r2SCAN meta-GGA gives Mg3ZnGa3Ge2 (P-62m) a mean atomic volume of 18.1 Å3/atom.